Relaxed structures from a DFT study of the etch step (*NH)2(*O)SiF + HF(g) + NH3(g) → (*NH)2SiF2 + *OH + NH3(g) (HF breaking the Si-O back bond, with NH3 as the proton's relay; NH in place of two of the site's O neighbours) on α-cristobalite SiO2(101) with 4.9 single silanols per nm²

They can include metastable forms, forms that only their symmetry keeps from distorting, and reference structures, such as a clean host or a free molecule. Many lattices were held, and may come from another functional. Learned potentials proposed many of the starting structures, and made any amorphous part.

A slab (2 F, 21 H, 3 N, 61 O and 32 Si atoms), relaxed in r2SCAN+rVV10 with the first 40 atoms held:
119
Lattice="12.8567 0 0 -2.0524 12.6918 0 0 0 25" pbc="T T F"
H 7.08 2.814 6
H 3.353 5.987 6
H -0.375 9.16 6
H 8.755 12.333 6
H 1.73 0.184 6.474
H 10.859 3.357 6.474
H 7.132 6.53 6.474
H 3.405 9.703 6.474
O 5.86 1.102 7.332
O 2.133 4.275 7.332
O 11.262 7.448 7.332
O 7.535 10.621 7.332
Si 6.589 2.542 7.355
Si 2.862 5.715 7.355
Si -0.866 8.888 7.355
Si 8.264 12.061 7.355
Si 2.254 0.295 7.843
O 9.267 0.518 7.774
Si 11.383 3.467 7.843
O 5.539 3.691 7.774
Si 7.656 6.64 7.843
O 1.812 6.864 7.774
Si 3.929 9.813 7.843
O 10.941 10.037 7.774
O 0 2.816 7.898
O 9.129 5.989 7.898
O 5.402 9.162 7.898
O 1.675 12.335 7.898
Si 5.232 0.017 8.345
O 2.383 1.84 8.29
Si 1.505 3.19 8.345
O 11.512 5.013 8.29
Si 10.634 6.363 8.345
O 7.785 8.186 8.29
Si 6.907 9.536 8.345
O 4.058 11.358 8.29
O 7.806 2.577 8.414
O 4.078 5.75 8.414
O 0.351 8.923 8.414
O 9.481 12.096 8.414
Si 9.107 1.72 8.85
Si 1.65 8.067 8.85
Si 10.776 11.236 8.832
O 10.407 2.679 8.866
Si 5.379 4.892 8.858
O 6.678 5.855 8.862
O 2.957 9.021 8.868
O -0.781 12.193 8.867
O 10.679 7.015 9.828
O 6.953 10.141 9.844
O 5.262 0.582 9.856
O 1.487 3.782 9.851
O 8.943 1.134 10.348
O 1.459 7.496 10.345
O 10.511 10.598 10.287
O 5.211 4.337 10.363
O 9.257 5.409 11.3
Si 10.536 6.396 11.307
Si 6.846 9.581 11.346
Si 5.066 0.028 11.375
Si 1.433 3.252 11.379
O 1.656 11.837 11.439
O 5.499 8.694 11.487
O 0.134 2.282 11.561
O 2.777 2.453 11.716
O 11.862 5.57 11.699
O 8.125 8.68 11.737
H 4.021 10.684 11.654
Si 1.99 7.788 11.849
Si -1.714 10.83 11.751
Si 9.437 1.398 11.868
Si 5.714 4.569 11.89
O -0.285 10.127 11.859
N 4.267 11.652 11.858
O 3.456 7.134 12.039
O 10.898 0.706 12.084
O 7.198 3.947 12.094
O -1.586 12.406 12.051
O 9.606 2.965 12.202
O 5.853 6.15 12.226
O 2.145 9.357 12.175
O 5.06 1.322 12.334
Si 12.456 1.024 12.399
Si 8.734 4.319 12.38
O 1.273 4.504 12.389
Si 4.973 7.479 12.448
O 10.361 7.564 12.417
Si 1.153 10.643 12.442
O 6.826 10.858 12.361
Si 0.188 5.629 12.797
Si 9.332 8.734 12.812
O 10.084 10.171 12.806
Si 3.936 2.385 12.868
O 4.685 3.841 12.886
O 0.942 7.061 12.851
Si 5.602 11.835 12.857
N 8.32 0.701 12.966
H 7.721 1.381 13.429
H 8.284 11.61 13.658
O 8.903 4.898 13.89
O 12.517 1.225 14.032
O 5.186 7.92 13.999
O 1.038 11.037 13.961
H 9.807 4.987 14.218
O -0.545 5.334 14.222
O 3.298 1.978 14.265
H 4.749 8.718 14.315
O 8.766 8.661 14.339
F 5.331 11.322 14.349
H 0.544 1.372 14.4
H 8.114 7.982 14.545
H 1.631 11.759 14.489
N 8.609 11.729 14.628
H 9.351 12.454 14.634
H 3.757 1.131 14.713
H 8.958 10.815 14.932
H -0.08 5.587 15.024
F 2.313 12.689 15.104
H 7.815 12.021 15.195

A slab (2 F, 21 H, 3 N, 61 O and 32 Si atoms), relaxed in r2SCAN+rVV10 with the first 40 atoms held:
119
Lattice="12.8567 0 0 -2.0524 12.6918 0 0 0 25" pbc="T T F"
H 7.08 2.814 6
H 3.353 5.987 6
H -0.375 9.16 6
H 8.755 12.333 6
H 1.73 0.184 6.474
H 10.859 3.357 6.474
H 7.132 6.53 6.474
H 3.405 9.703 6.474
O 5.86 1.102 7.332
O 2.133 4.275 7.332
O 11.262 7.448 7.332
O 7.535 10.621 7.332
Si 6.589 2.542 7.355
Si 2.862 5.715 7.355
Si -0.866 8.888 7.355
Si 8.264 12.061 7.355
Si 2.254 0.295 7.843
O 9.267 0.518 7.774
Si 11.383 3.467 7.843
O 5.539 3.691 7.774
Si 7.656 6.64 7.843
O 1.812 6.864 7.774
Si 3.929 9.813 7.843
O 10.941 10.037 7.774
O 0 2.816 7.898
O 9.129 5.989 7.898
O 5.402 9.162 7.898
O 1.675 12.335 7.898
Si 5.232 0.017 8.345
O 2.383 1.84 8.29
Si 1.505 3.19 8.345
O 11.512 5.013 8.29
Si 10.634 6.363 8.345
O 7.785 8.186 8.29
Si 6.907 9.536 8.345
O 4.058 11.358 8.29
O 7.806 2.577 8.414
O 4.078 5.75 8.414
O 0.351 8.923 8.414
O 9.481 12.096 8.414
Si 5.381 4.894 8.849
Si 1.653 8.066 8.847
Si 10.781 11.239 8.84
Si 9.095 1.71 8.863
O 10.406 2.666 8.866
O 6.68 5.854 8.863
O 2.952 9.028 8.868
O -0.781 12.201 8.863
O 5.276 0.626 9.829
O 10.661 7.014 9.829
O 6.931 10.201 9.812
O 1.498 3.772 9.861
O 8.849 1.119 10.347
O 1.487 7.471 10.338
O 10.612 10.627 10.328
O 5.202 4.334 10.351
H 4.356 10.942 11.206
Si 5.032 0.066 11.329
O 9.226 5.43 11.336
Si 10.477 6.45 11.326
O 1.572 11.923 11.309
Si 1.347 3.311 11.401
O 5.459 8.789 11.44
Si 6.768 9.762 11.354
O 0.029 2.377 11.579
O 11.805 5.655 11.774
Si 2.004 7.824 11.835
O 8.047 8.848 11.761
Si -1.727 10.932 11.827
Si 9.355 1.345 11.875
O 2.635 2.475 11.868
Si 5.708 4.629 11.863
N 4.179 11.688 11.868
O 10.845 0.683 11.966
O 7.165 3.979 12.116
O 3.465 7.205 12.113
O 2.117 9.41 12.057
O -0.299 10.276 12.142
O -1.613 12.516 12.091
O 9.557 2.936 12.15
O 5.838 6.212 12.156
O 4.966 1.373 12.272
O 6.667 11.068 12.279
Si 12.341 1.092 12.38
Si 8.72 4.296 12.382
O 1.229 4.597 12.369
Si 5.008 7.572 12.424
O 10.274 7.662 12.38
Si 1.236 10.733 12.364
Si 3.925 2.462 12.838
Si 0.166 5.725 12.824
Si 9.263 8.837 12.809
O 10.046 10.26 12.841
O 4.648 3.916 12.855
O 0.932 7.151 12.854
N 8.333 0.717 13.088
Si 5.339 11.94 13.115
H 7.848 1.46 13.582
H 7.903 11.528 13.597
O 8.897 4.824 13.912
O 1.452 11.23 13.894
O 12.272 1.319 14.009
O 5.325 8.008 13.958
H 2.341 11.551 14.111
H 9.8 4.926 14.237
H 5.243 8.951 14.171
F 4.183 12.633 14.155
O 3.411 2.072 14.33
O -0.49 5.424 14.285
O 8.706 8.712 14.34
F 5.565 10.816 14.338
H 0.24 1.55 14.45
H 7.953 8.124 14.48
N 8.31 11.668 14.547
H 9.011 12.42 14.515
H 4.01 1.514 14.835
H 8.715 10.771 14.834
H -0.019 5.751 15.055
H 7.537 11.923 15.158

A slab (2 F, 21 H, 3 N, 61 O and 32 Si atoms), relaxed in r2SCAN+rVV10 with the first 40 atoms held:
119
Lattice="12.8567 0 0 -2.0524 12.6918 0 0 0 25" pbc="T T F"
H 7.08 2.814 6
H 3.353 5.987 6
H -0.375 9.16 6
H 8.755 12.333 6
H 1.73 0.184 6.474
H 10.859 3.357 6.474
H 7.132 6.53 6.474
H 3.405 9.703 6.474
O 5.86 1.102 7.332
O 2.133 4.275 7.332
O 11.262 7.448 7.332
O 7.535 10.621 7.332
Si 6.589 2.542 7.355
Si 2.862 5.715 7.355
Si -0.866 8.888 7.355
Si 8.264 12.061 7.355
Si 2.254 0.295 7.843
O 9.267 0.518 7.774
Si 11.383 3.467 7.843
O 5.539 3.691 7.774
Si 7.656 6.64 7.843
O 1.812 6.864 7.774
Si 3.929 9.813 7.843
O 10.941 10.037 7.774
O 0 2.816 7.898
O 9.129 5.989 7.898
O 5.402 9.162 7.898
O 1.675 12.335 7.898
Si 5.232 0.017 8.345
O 2.383 1.84 8.29
Si 1.505 3.19 8.345
O 11.512 5.013 8.29
Si 10.634 6.363 8.345
O 7.785 8.186 8.29
Si 6.907 9.536 8.345
O 4.058 11.358 8.29
O 7.806 2.577 8.414
O 4.078 5.75 8.414
O 0.351 8.923 8.414
O 9.481 12.096 8.414
Si 5.378 4.894 8.85
Si 1.653 8.064 8.837
Si 9.103 1.716 8.859
O 10.409 2.671 8.867
O 6.682 5.847 8.866
O 2.952 9.022 8.866
Si 10.781 11.238 8.854
O -0.774 12.195 8.865
O 5.237 0.64 9.828
O 1.538 3.887 9.805
O 10.686 7.01 9.82
O 6.895 10.177 9.828
O 1.475 7.408 10.3
O 8.908 1.154 10.368
O 5.188 4.332 10.357
O 10.597 10.66 10.35
Si 4.64 0.479 11.321
O 0.319 2.178 11.305
Si 0.956 3.657 11.286
O 9.182 5.416 11.253
Si 10.02 6.801 11.267
O 5.525 8.511 11.321
Si 6.274 9.948 11.299
O 1.787 11.774 11.42
O 3.616 1.719 11.575
O 9.039 8.036 11.588
O -0.126 4.799 11.663
O 5.226 11.127 11.664
Si 9.538 1.38 11.849
Si 2.017 7.682 11.794
O 11.041 0.8 11.947
Si 5.744 4.53 11.864
Si -1.7 10.846 11.862
O 7.202 3.855 12.04
O 2.184 9.256 12.046
O -0.237 10.187 12.022
O 3.459 6.997 12.061
O 9.642 2.969 12.179
O -1.53 12.409 12.24
Si 8.739 4.291 12.333
O 5.881 6.084 12.274
Si 12.563 1.105 12.354
O 2.159 3.788 12.37
O 11.179 6.771 12.397
Si 4.988 7.433 12.406
O 7.485 10.007 12.373
Si 1.3 10.568 12.387
N 5.883 0.603 12.478
Si 3.405 2.825 12.732
Si 8.803 9.145 12.749
H 6.087 1.556 12.766
Si -0.318 5.982 12.758
O 0.952 6.982 12.797
O 10.102 10.105 12.85
Si 5.149 12.278 12.81
O 4.736 3.744 12.872
N 8.607 0.524 12.985
H 9.124 0.319 13.834
O 8.986 4.851 13.842
O -0.222 1.703 13.863
O 5.162 7.986 13.914
O 1.513 10.974 13.935
H 8.746 5.766 14.036
H 0.663 1.817 14.234
O 3.006 2.127 14.152
O 8.537 8.381 14.163
F 4.973 11.522 14.2
O -0.375 5.412 14.284
H 4.391 8.455 14.322
H 3.462 1.311 14.39
H 11.72 4.869 14.516
H 2.801 5.965 14.47
H 7.618 8.413 14.46
H 1.992 10.294 14.452
F 2.891 8.796 14.938
H 2.579 7.66 15.117
H 1.364 6.225 15.201
N 2.358 6.452 15.247
H 2.746 6.092 16.113

A slab (2 F, 21 H, 3 N, 61 O and 32 Si atoms), relaxed in r2SCAN+rVV10 with the first 40 atoms held:
119
Lattice="12.8567 0 0 -2.0524 12.6918 0 0 0 25" pbc="T T F"
H 7.08 2.814 6
H 3.353 5.987 6
H -0.375 9.16 6
H 8.755 12.333 6
H 1.73 0.184 6.474
H 10.859 3.357 6.474
H 7.132 6.53 6.474
H 3.405 9.703 6.474
O 5.86 1.102 7.332
O 2.133 4.275 7.332
O 11.262 7.448 7.332
O 7.535 10.621 7.332
Si 6.589 2.542 7.355
Si 2.862 5.715 7.355
Si -0.866 8.888 7.355
Si 8.264 12.061 7.355
Si 2.254 0.295 7.843
O 9.267 0.518 7.774
Si 11.383 3.467 7.843
O 5.539 3.691 7.774
Si 7.656 6.64 7.843
O 1.812 6.864 7.774
Si 3.929 9.813 7.843
O 10.941 10.037 7.774
O 0 2.816 7.898
O 9.129 5.989 7.898
O 5.402 9.162 7.898
O 1.675 12.335 7.898
Si 5.232 0.017 8.345
O 2.383 1.84 8.29
Si 1.505 3.19 8.345
O 11.512 5.013 8.29
Si 10.634 6.363 8.345
O 7.785 8.186 8.29
Si 6.907 9.536 8.345
O 4.058 11.358 8.29
O 7.806 2.577 8.414
O 4.078 5.75 8.414
O 0.351 8.923 8.414
O 9.481 12.096 8.414
Si 5.378 4.894 8.85
Si 1.652 8.064 8.837
Si 9.103 1.716 8.859
O 10.408 2.672 8.867
O 6.682 5.847 8.866
O 2.952 9.022 8.867
Si 10.781 11.238 8.854
O -0.774 12.196 8.865
O 5.235 0.638 9.829
O 1.539 3.886 9.805
O 10.687 7.01 9.82
O 6.894 10.176 9.828
O 1.474 7.406 10.299
O 8.907 1.153 10.367
O 5.189 4.331 10.357
O 10.597 10.661 10.351
O 9.182 5.414 11.249
Si 4.639 0.476 11.322
O 0.322 2.173 11.303
Si 0.956 3.654 11.286
Si 10.02 6.799 11.266
O 5.523 8.509 11.319
Si 6.273 9.945 11.299
O 1.786 11.771 11.422
O 3.614 1.715 11.579
O 9.039 8.034 11.586
O -0.128 4.794 11.661
O 5.226 11.126 11.664
Si 9.539 1.378 11.848
Si 2.015 7.677 11.794
O 11.041 0.799 11.941
Si 5.745 4.529 11.864
Si -1.701 10.844 11.864
O 7.204 3.856 12.04
O 2.182 9.251 12.049
O -0.239 10.184 12.023
O 3.458 6.992 12.06
O 9.644 2.968 12.177
O -1.531 12.407 12.243
Si 8.741 4.29 12.331
O 5.88 6.083 12.273
Si 12.563 1.104 12.353
O 2.158 3.786 12.371
O 11.178 6.767 12.397
Si 4.986 7.431 12.405
O 7.484 10.002 12.374
Si 1.299 10.564 12.387
N 5.881 0.6 12.479
Si 3.405 2.823 12.734
Si 8.803 9.142 12.748
H 6.082 1.552 12.773
Si -0.32 5.976 12.757
O 0.95 6.975 12.795
O 10.1 10.104 12.85
Si 5.15 12.277 12.811
O 4.737 3.742 12.872
N 8.607 0.524 12.984
H 9.122 0.323 13.835
O 8.991 4.851 13.839
O -0.228 1.705 13.861
O 5.158 7.988 13.911
O 1.512 10.97 13.936
H 8.749 5.765 14.036
H 0.654 1.818 14.238
O 3.009 2.128 14.155
O 8.537 8.374 14.16
F 4.977 11.522 14.201
O -0.379 5.404 14.281
H 4.38 8.441 14.322
H 3.462 1.31 14.392
H 2.782 5.941 14.41
H 11.714 4.862 14.511
H 7.62 8.41 14.461
H 1.98 10.286 14.456
F 2.874 8.758 14.939
H 2.577 7.622 15.107
H 1.374 6.172 15.204
N 2.368 6.404 15.217
H 2.792 6.024 16.057

A slab (2 F, 21 H, 3 N, 61 O and 32 Si atoms), relaxed in r2SCAN+rVV10 with the first 40 atoms held:
119
Lattice="12.8567 0 0 -2.0524 12.6918 0 0 0 25" pbc="T T F"
H 7.08 2.814 6
H 3.353 5.987 6
H -0.375 9.16 6
H 8.755 12.333 6
H 1.73 0.184 6.474
H 10.859 3.357 6.474
H 7.132 6.53 6.474
H 3.405 9.703 6.474
O 5.86 1.102 7.332
O 2.133 4.275 7.332
O 11.262 7.448 7.332
O 7.535 10.621 7.332
Si 6.589 2.542 7.355
Si 2.862 5.715 7.355
Si -0.866 8.888 7.355
Si 8.264 12.061 7.355
Si 2.254 0.295 7.843
O 9.267 0.518 7.774
Si 11.383 3.467 7.843
O 5.539 3.691 7.774
Si 7.656 6.64 7.843
O 1.812 6.864 7.774
Si 3.929 9.813 7.843
O 10.941 10.037 7.774
O 0 2.816 7.898
O 9.129 5.989 7.898
O 5.402 9.162 7.898
O 1.675 12.335 7.898
Si 5.232 0.017 8.345
O 2.383 1.84 8.29
Si 1.505 3.19 8.345
O 11.512 5.013 8.29
Si 10.634 6.363 8.345
O 7.785 8.186 8.29
Si 6.907 9.536 8.345
O 4.058 11.358 8.29
O 7.806 2.577 8.414
O 4.078 5.75 8.414
O 0.351 8.923 8.414
O 9.481 12.096 8.414
Si 5.38 4.895 8.848
Si 1.653 8.063 8.838
Si 9.103 1.716 8.856
O 10.409 2.671 8.867
O 6.683 5.849 8.865
O 2.952 9.022 8.864
Si 10.78 11.237 8.851
O -0.777 12.198 8.867
O 5.204 0.627 9.841
O 1.523 3.87 9.81
O 10.697 7.03 9.811
O 6.912 10.193 9.818
O 1.49 7.396 10.298
O 10.589 10.648 10.343
O 8.914 1.152 10.364
O 5.209 4.324 10.353
O 9.257 5.403 11.248
Si 0.99 3.69 11.314
Si 10.049 6.813 11.264
O 5.537 8.53 11.294
Si 6.287 9.963 11.286
Si 4.633 0.492 11.353
O 0.349 2.215 11.425
O 1.749 11.802 11.462
O 9.036 8.02 11.594
O 5.242 11.144 11.645
O 3.63 1.744 11.654
O -0.096 4.832 11.678
Si 9.564 1.365 11.836
Si 5.801 4.546 11.843
Si 2.053 7.692 11.783
Si -1.689 10.81 11.848
O 11.069 0.771 11.903
O 7.26 3.875 12.01
O 3.494 7.001 12.048
O 2.218 9.272 11.992
O -0.23 10.149 11.991
O 9.692 2.951 12.175
O 5.94 6.109 12.219
O -1.518 12.374 12.24
O 2.225 3.86 12.348
Si 8.796 4.281 12.321
Si 12.581 1.068 12.361
O 11.215 6.82 12.387
Si 5.026 7.44 12.379
O 7.499 10.015 12.36
Si 1.301 10.549 12.383
N 5.909 0.594 12.473
Si 8.802 9.138 12.747
Si 3.462 2.9 12.775
Si -0.289 6.025 12.762
O 0.991 7.009 12.802
O 10.112 10.087 12.85
Si 5.173 12.282 12.803
O 4.806 3.797 12.882
N 8.645 0.511 12.98
H 5.953 1.464 12.992
H 9.17 0.269 13.813
O 9.051 4.835 13.834
O -0.13 1.624 13.895
O 5.217 7.988 13.887
H 8.766 5.733 14.042
O 1.474 10.865 13.953
O 8.519 8.397 14.169
F 5.024 11.519 14.193
O 3.224 2.323 14.27
O -0.372 5.458 14.289
H 2.833 5.839 14.299
H 4.42 8.402 14.313
H 2.404 1.84 14.416
H 7.586 8.392 14.425
H 1.974 10.18 14.44
H 11.682 4.98 14.523
H 12.547 0.991 14.596
F 2.917 8.655 14.884
H 2.647 7.485 15.044
N 2.459 6.284 15.136
H 1.464 6.056 15.166
H 2.924 5.885 15.945

A slab (2 F, 21 H, 3 N, 61 O and 32 Si atoms), relaxed in r2SCAN+rVV10 with the first 40 atoms held:
119
Lattice="12.8567 0 0 -2.0524 12.6918 0 0 0 25" pbc="T T F"
H 7.08 2.814 6
H 3.353 5.987 6
H -0.375 9.16 6
H 8.755 12.333 6
H 1.73 0.184 6.474
H 10.859 3.357 6.474
H 7.132 6.53 6.474
H 3.405 9.703 6.474
O 5.86 1.102 7.332
O 2.133 4.275 7.332
O 11.262 7.448 7.332
O 7.535 10.621 7.332
Si 6.589 2.542 7.355
Si 2.862 5.715 7.355
Si -0.866 8.888 7.355
Si 8.264 12.061 7.355
Si 2.254 0.295 7.843
O 9.267 0.518 7.774
Si 11.383 3.467 7.843
O 5.539 3.691 7.774
Si 7.656 6.64 7.843
O 1.812 6.864 7.774
Si 3.929 9.813 7.843
O 10.941 10.037 7.774
O 0 2.816 7.898
O 9.129 5.989 7.898
O 5.402 9.162 7.898
O 1.675 12.335 7.898
Si 5.232 0.017 8.345
O 2.383 1.84 8.29
Si 1.505 3.19 8.345
O 11.512 5.013 8.29
Si 10.634 6.363 8.345
O 7.785 8.186 8.29
Si 6.907 9.536 8.345
O 4.058 11.358 8.29
O 7.806 2.577 8.414
O 4.078 5.75 8.414
O 0.351 8.923 8.414
O 9.481 12.096 8.414
Si 10.773 11.24 8.843
Si 9.106 1.717 8.856
O 10.409 2.674 8.866
Si 5.378 4.89 8.855
O 6.68 5.849 8.865
Si 1.651 8.066 8.855
O 2.955 9.021 8.867
O -0.772 12.184 8.868
O 1.558 3.882 9.798
O 10.677 7.024 9.815
O 6.923 10.162 9.83
O 5.26 0.599 9.855
O 5.203 4.299 10.35
O 10.481 10.68 10.328
O 8.934 1.142 10.363
O 1.457 7.514 10.363
O 0.275 2.111 11.194
Si 0.93 3.59 11.245
O 9.192 5.363 11.186
Si 9.998 6.764 11.248
O 1.687 11.67 11.244
Si 4.581 0.381 11.308
O 5.501 8.482 11.277
Si 6.263 9.911 11.276
O 3.551 1.603 11.606
O -0.162 4.728 11.598
O 8.992 7.975 11.596
O 5.23 11.113 11.601
Si 11.045 10.819 11.832
Si 9.523 1.379 11.857
Si 5.704 4.488 11.881
Si 1.929 7.684 11.905
O -0.37 10.099 11.89
O 11.025 0.804 12.044
O 7.189 3.894 12.108
O 3.405 7.081 12.124
O 9.63 2.966 12.18
Si 12.574 1.099 12.333
Si 8.732 4.3 12.327
O 5.784 6.054 12.266
Si 1.115 10.585 12.298
O -1.564 12.365 12.261
O 2.089 3.669 12.366
O 11.154 6.739 12.381
Si 4.955 7.434 12.396
O 2.009 9.244 12.353
O 7.43 9.948 12.398
N 5.736 0.372 12.554
Si -0.388 5.865 12.733
Si 3.361 2.745 12.754
O 4.686 3.671 12.839
O 0.887 6.855 12.828
Si 8.747 9.081 12.753
O 10.015 10.087 12.844
Si 5.133 12.229 12.77
N 8.557 0.517 12.952
H 5.493 0.892 13.402
H 9.032 0.356 13.834
O -0.056 1.782 13.798
O 8.963 4.986 13.791
O 1.112 11.23 13.807
O 5.118 8.067 13.881
H 0.825 12.152 13.866
H 0.863 1.806 14.114
H 9.875 4.957 14.119
O 2.969 2.038 14.157
O -0.745 5.146 14.154
H 6.021 8.23 14.185
O 8.418 8.351 14.17
F 5.094 11.443 14.176
H -0.374 4.266 14.298
H 8.712 7.438 14.274
H 3.723 1.666 14.714
F 4.94 1.01 15.294
H 2.229 10.955 15.324
H 3.846 10.987 15.66
H 2.929 12.512 15.695
N 2.943 11.362 15.939
H 2.75 11.14 16.908

A slab (2 F, 18 H, 2 N, 61 O and 32 Si atoms), relaxed in r2SCAN+rVV10 with the first 40 atoms held:
115
Lattice="12.8567 0 0 -2.0524 12.6918 0 0 0 25" pbc="T T F"
H 7.08 2.814 6
H 3.353 5.987 6
H -0.375 9.16 6
H 8.755 12.333 6
H 1.73 0.184 6.474
H 10.859 3.357 6.474
H 7.132 6.53 6.474
H 3.405 9.703 6.474
O 5.86 1.102 7.332
O 2.133 4.275 7.332
O 11.262 7.448 7.332
O 7.535 10.621 7.332
Si 6.589 2.542 7.355
Si 2.862 5.715 7.355
Si -0.866 8.888 7.355
Si 8.264 12.061 7.355
Si 2.254 0.295 7.843
O 9.267 0.518 7.774
Si 11.383 3.467 7.843
O 5.539 3.691 7.774
Si 7.656 6.64 7.843
O 1.812 6.864 7.774
Si 3.929 9.813 7.843
O 10.941 10.037 7.774
O 0 2.816 7.898
O 9.129 5.989 7.898
O 5.402 9.162 7.898
O 1.675 12.335 7.898
Si 5.232 0.017 8.345
O 2.383 1.84 8.29
Si 1.505 3.19 8.345
O 11.512 5.013 8.29
Si 10.634 6.363 8.345
O 7.785 8.186 8.29
Si 6.907 9.536 8.345
O 4.058 11.358 8.29
O 7.806 2.577 8.414
O 4.078 5.75 8.414
O 0.351 8.923 8.414
O 9.481 12.096 8.414
Si 5.383 4.897 8.849
Si 1.65 8.069 8.847
Si 10.777 11.239 8.846
Si 9.096 1.709 8.87
O 10.404 2.665 8.865
O 6.679 5.857 8.863
O 2.956 9.023 8.869
O -0.775 12.193 8.865
O 1.517 3.802 9.847
O 10.687 7.034 9.812
O 6.952 10.134 9.834
O 5.296 0.583 9.852
O 1.451 7.514 10.348
O 10.546 10.662 10.335
O 8.854 1.136 10.371
O 5.22 4.356 10.361
O 9.252 5.475 11.322
Si 10.552 6.435 11.297
Si 5.046 0.072 11.365
O 0.062 2.248 11.389
Si 1.336 3.245 11.354
Si 6.94 9.634 11.361
O 1.635 11.864 11.366
O 5.531 8.876 11.634
O 11.869 5.583 11.667
O 8.159 8.627 11.694
O 2.657 2.436 11.796
Si 1.991 7.809 11.846
H 4.329 10.876 11.82
Si 9.37 1.408 11.889
Si 5.724 4.668 11.871
Si 11.059 10.899 11.851
O 10.835 0.715 12.042
O 3.486 7.233 12.006
O -0.35 10.225 12.044
O 9.595 2.998 12.132
O 7.189 4.04 12.134
N 4.228 11.847 12.098
O 5.84 6.25 12.183
O 2.074 9.383 12.188
O -1.666 12.461 12.207
O 4.959 1.399 12.279
O 7.049 10.972 12.274
Si 12.36 1.11 12.404
Si 8.749 4.351 12.377
O 1.191 4.455 12.414
O 10.451 7.627 12.379
Si 1.151 10.701 12.398
Si 4.985 7.589 12.485
H 7.927 11.286 12.528
Si 3.906 2.501 12.808
O 4.653 3.941 12.848
Si 0.162 5.64 12.797
O 0.976 7.04 12.849
Si 9.328 8.698 12.825
O 9.97 10.191 12.829
N 8.309 0.885 13.129
Si 5.104 12.373 13.448
H 8.325 1.569 13.881
O 12.41 1.623 13.94
O 8.964 4.888 13.901
O 1.196 11.212 13.933
O 5.103 7.931 14.063
H 9.879 4.929 14.213
O -0.581 5.395 14.225
H 1.824 11.891 14.195
H 0.415 1.752 14.348
O 3.323 2.133 14.281
O 8.765 8.429 14.311
H 5.19 8.857 14.317
F 5.522 11.11 14.333
F 6.17 0.392 14.503
H 8.349 7.577 14.48
H 3.939 2.173 15.017
H -0.204 5.82 14.999

A slab (2 F, 21 H, 3 N, 61 O and 32 Si atoms), relaxed in r2SCAN+rVV10 with the first 40 atoms held:
119
Lattice="12.8567 0 0 -2.0524 12.6918 0 0 0 25" pbc="T T F"
H 7.08 2.814 6
H 3.353 5.987 6
H -0.375 9.16 6
H 8.755 12.333 6
H 1.73 0.184 6.474
H 10.859 3.357 6.474
H 7.132 6.53 6.474
H 3.405 9.703 6.474
O 5.86 1.102 7.332
O 2.133 4.275 7.332
O 11.262 7.448 7.332
O 7.535 10.621 7.332
Si 6.589 2.542 7.355
Si 2.862 5.715 7.355
Si -0.866 8.888 7.355
Si 8.264 12.061 7.355
Si 2.254 0.295 7.843
O 9.267 0.518 7.774
Si 11.383 3.467 7.843
O 5.539 3.691 7.774
Si 7.656 6.64 7.843
O 1.812 6.864 7.774
Si 3.929 9.813 7.843
O 10.941 10.037 7.774
O 0 2.816 7.898
O 9.129 5.989 7.898
O 5.402 9.162 7.898
O 1.675 12.335 7.898
Si 5.232 0.017 8.345
O 2.383 1.84 8.29
Si 1.505 3.19 8.345
O 11.512 5.013 8.29
Si 10.634 6.363 8.345
O 7.785 8.186 8.29
Si 6.907 9.536 8.345
O 4.058 11.358 8.29
O 7.806 2.577 8.414
O 4.078 5.75 8.414
O 0.351 8.923 8.414
O 9.481 12.096 8.414
Si 5.375 4.894 8.845
Si 10.78 11.24 8.842
Si 9.1 1.712 8.857
O 10.406 2.669 8.867
O 6.682 5.844 8.871
Si 1.651 8.066 8.853
O 2.957 9.019 8.867
O -0.772 12.194 8.866
O 5.283 0.649 9.823
O 1.526 3.876 9.811
O 10.662 7.006 9.818
O 6.95 10.153 9.839
O 8.898 1.106 10.346
O 5.143 4.332 10.346
O 10.582 10.642 10.324
O 1.468 7.503 10.358
Si 4.721 0.383 11.31
Si 1.027 3.636 11.327
Si 10.117 6.781 11.315
O 5.688 8.397 11.32
Si 6.387 9.862 11.318
O 1.958 11.621 11.316
O 0.384 2.16 11.37
O 9.373 5.348 11.388
O 3.634 1.543 11.626
O 9.084 7.965 11.678
O 5.275 10.978 11.701
O 11.095 0.699 11.809
Si 9.589 1.287 11.805
O 7.268 3.786 11.818
Si 5.784 4.414 11.824
O -0.032 4.756 11.787
Si -1.659 10.826 11.806
Si 2.048 7.653 11.863
O -0.195 10.137 11.892
O 3.533 7.013 11.954
O 9.687 2.865 12.157
O -1.451 12.38 12.19
Si 12.581 1.042 12.328
O 2.298 3.722 12.332
Si 8.765 4.176 12.32
O 11.356 6.87 12.338
O 2.187 9.203 12.323
Si 1.303 10.558 12.334
O 5.878 5.944 12.365
Si 5.055 7.337 12.36
O 7.565 9.942 12.423
N 5.964 0.484 12.471
Si 3.475 2.702 12.744
H 6.111 1.423 12.831
O 4.869 3.54 12.843
Si 8.905 9.111 12.817
O 10.184 10.107 12.833
Si 5.232 12.169 12.806
Si -0.263 5.959 12.86
O 1.078 6.875 12.882
N 8.701 0.394 12.958
H 9.268 0.141 13.761
O 1.334 11.283 13.799
O 12.489 1.531 13.869
O 8.625 4.634 13.863
O 5.219 7.895 13.898
H 5.008 8.822 14.06
O 3.093 2.03 14.176
F 5.06 11.403 14.205
H 3.299 1.091 14.262
H 0.405 1.934 14.278
H 9.278 5.264 14.315
O -0.599 5.402 14.328
O 8.683 8.476 14.279
H 0.984 10.785 14.543
H 9.314 7.763 14.573
H 7.314 5.528 14.699
H 11.446 5.764 14.748
H 6.699 7.085 14.93
F 9.859 6.37 15.131
N 7.173 6.294 15.389
H 8.151 6.541 15.643
H 6.636 5.97 16.187
